Calculated properties

PrPt (space group Cmcm) by r2SCAN -> wavelength of the dip in reflectivity 720 nm, reflectivity at the dip wavelength 38 %
intermetallic Ca₆AgAl (space group I4/mmm) by r2SCAN -> wavelength of the dip in reflectivity 420 nm, reflectivity at the dip wavelength 39 %
Ti2NbSe6 (space group C2/m) by r²SCAN+rVV10 -> wavelength of the dip in reflectivity 490 nm, reflectivity at the dip wavelength 21 %
intermetallic V₆RuRh (space group Cmmm) by r2SCAN -> wavelength of the dip in reflectivity 460 nm, reflectivity at the dip wavelength 58 %
Y₂VB₆ (yttrium vanadium boride) (space group P6/mmm) by r2SCAN -> wavelength of the dip in reflectivity 480 nm, reflectivity at the dip wavelength 36 %
intermetallic HfCuIn (space group P6₃mc) by r2SCAN -> wavelength of the dip in reflectivity 520 nm, reflectivity at the dip wavelength 45 %
Li₂NiSi₃ (lithium nickel silicide) (space group P6₃/mmc) by r2SCAN -> wavelength of the dip in reflectivity 480 nm, reflectivity at the dip wavelength 55 %
intermetallic YTi₂Pd₉ (space group P4/mmm) by r2SCAN -> wavelength of the dip in reflectivity 480 nm, reflectivity at the dip wavelength 53 %